Calculated properties

compound; symmetry; system; theory; E_f [eV]
rhombohedral Pt₄PdS₈; R3̄m; neutral Pdᵢ center, 26-atom cell, μi = μi(pure element); PBEsol; -0.17